DFT-r2SCAN predicts that cubic ScNi₄Rh (F4̄3m, no. 216) has a volume magnetization μ0M of 0.41 T and a spin polarisation at the Fermi level of -68 %.